Formula; Space group; System; Functional; Remark; Result
borophosphosilicate glass with three B and two P to 14 Si (modelled as Si28B6P4O75); -; one He atom, at one cell's bottleneck, in a ring of 5 Si, 1 B, 1 P and 7 O atoms, centred 2.23 Å from the nearest atom of the undisturbed glass, closest contact He to B 2.41 Å, at the transition state; r2SCAN+rVV10; the glass is a bond-switching model; "helium partial charge from Bader analysis -0.01 e; maximum host-atom displacement 0.20 Å; glass-network distortion energy ΔE_dist 0.04 eV"
gas-phase oxidative addition Pt(acac)2 + H2O → PtH(acac)2(OH); -; acac: acetylacetonate; ωB97X-D3(BJ); a species has a lower, rearranged form; Hirshfeld atomic charge q(Pt) in the product 0.61 e
gaseous SbH2Cl; -; name: chlorodihydridoantimony; PBE0-D3(BJ)//ωB97X-D3(BJ); not checked against measurements; "vertical IP 9.85 eV; adiabatic IE with rearrangement upon ionization 9.14 eV; vertical EA 0.16 eV; adiabatic electron affinity (AEA) 0.97 eV; first VDE of the corresponding monoanion 1.96 eV"
dissociation of adsorbed AlH(CH₃)₂F into adsorbed AlH(CH₃)₂ and F on the Al/Ir-terminated IrAl(110) surface; -; -; r2SCAN+rVV10//rev-vdW-DF2; "the same calculation in rev-vdW-DF2 missed its lab check; a bond is so stretched that an adsorbate may be little more than its pieces"; forward activation barrier from the adsorbed reactant 1.40 eV
Ta at the (10-13)[1-210] symmetric tilt grain boundary in hcp Ru; -; one solute atom per 0.67 nm²; RPBE; only its sign in r2SCAN was checked against measurements; ΔW_sep per solute atom (Rice-Wang), as-cleaved solute site, negative for embrittlement 0.43 eV
germanium; P6₃/mmc, #194; substitutional V on the Ge site at the I3 (T2) (0001) stacking fault, defect charge of +1; HSE06 on r2SCAN geometries; "not checked against measurements; the cell has little or no gap; the charge may not stay on the guest"; "ΔE_seg (site adjacent to the fault plane, nearest position, negative = segregation favored) 0.058 eV; segregation energy at the lowest-energy site near the fault (negative = bound) 0.033 eV"
titanium disilicide; Fddd, #70; free-standing (001) nanofilm (thickness 0.43 nm), cell axes a, b, c in order of increasing length, number of atomic layers: 2; PBEsol on rescaled r2SCAN geometries; not checked against measurements; "E − E_bulk per atom at 0 K 0.844 eV atom⁻¹; excess energy per unit nominal surface area at 0 K 2.08 J/m²"
wurtzite ZnO with Ca on 8.33% of the cation sites; -; (0001) film at -1% biaxial strain, one quasi-random Zn44Ca4O48 cell; r2SCAN+rVV10; -; "ECN of Zn 4.0; average bond length lav of Zn 1.965 Å; ECN of Ca 4.0; average bond length lav of Ca 2.190 Å; ECN of O 3.9; average bond length lav of O 1.973 Å"
gas-phase reaction TeH(NHtBu) → TeH + NHtBu; -; -; ωB97M-V//PBE0-D3(BJ); "not checked against measurements; spin-orbit coupling is treated only roughly"; "bond dissociation enthalpy at 298 K 189.2 kJ mol⁻¹; ΔG (298 K, 1 bar) 142 kJ mol⁻¹; ΔG (500 K, 1 bar) 109 kJ mol⁻¹; ΔG (700 K, 1 bar) 77 kJ mol⁻¹"
face-centred cubic iridium (100) with 7.6 × 10¹⁸ nitrogen atoms per m², deposited randomly and annealed; -; average of 2 samples, 118 Å² surface supercell; LAK + Boltzmann transport; the same calculation in r2SCAN missed its lab check; "diffuse scattering fraction 1 - p (0 for specular scattering) 0.865; thickness-normalized surface resistivity contribution, Δρ·t per surface, thick film 6.49 μΩ cm nm"
a-Si₃N₄ with 4.3 NH₂/nm² and 4.3 NH/nm²; -; "reaction N-H* + Ru(EtCp)2 → N-Ru(EtCp)* + EtCpH (Ru(EtCp)2 = bis(ethylcyclopentadienyl)ruthenium) at a full inhibitor layer of HCOOH (bound by HCOOH + NH2* → CHO2* + NH3; 4.3 per nm²), less one molecule per cell,, 1.16 nm² periodic slab model"; HSE06-D3(BJ)//r2SCAN+rVV10; "not checked against measurements; an unconfirmed saddle; its edge-sharing tetrahedra may be unusually reactive; one patch of a glass that a learned potential made; the slab has a lower form"; "saddle-point energy relative to the isolated reactants 1.99 eV; ΔETS, inhibited minus uninhibited surface, each at its best site 0.31 eV"
gaseous Y(MeCp)3; -; name: tris(methylcyclopentadienyl)yttrium; B2GP-PLYP-D3(BJ)//ωB97X-D3(BJ); not checked against measurements; "vertical IP 6.82 eV; first adiabatic ionization energy 6.82 eV"